[RPBE against the same structure relaxed again] carbon dioxide-V, compare: structure: ΔE (RPBE) relative to the lower-lying structure in the trial report = 671 meV atom⁻¹